Simulation summary

According to r²SCAN, an O atom (neighbours Ga at 1.94 Å (which has 3 O), Ga at 1.94 Å (4 O), Zn at 2.17 Å (4 O), In at 2.27 Å (4 O); 2.7 Å from the defect) at an O vacancy holding one H (charge +1; as H on metal; the missing O was bonded to 1 In and 2 Ga; nearest metals Ga at 1.8 Å, Ga at 1.8 Å, In at 2.2 Å, Zn at 3.4 Å and In at 3.4 Å) in amorphous InGaZnO4 of low density (5.53 g/cm³) (remark: such values missed their lab check; a learned potential made the glass) has a ¹⁷O quadrupole coupling constant (C_Q) of -3.09 MHz and an EFG asymmetry parameter η of 0.60.